Calculations on Hf_{C} in cubic carbon (Fd-3m, cubic) (neutral charge state) with HSE06 (remark: from a small supercell, whose images affect the defect strongly) yield an interatomic separation r(Hf-C) for the 3 C atoms closest to Hf of 1.86 Å, a force constant k of the Hf–C stretch (3 nearest C atoms) of 39.9 eV/Å², a Hf–C distance (4th nearest C atom) of 2.09 Å and a bond-stretching force constant k between Hf and its 4th closest C atom of 18.1 eV/Å².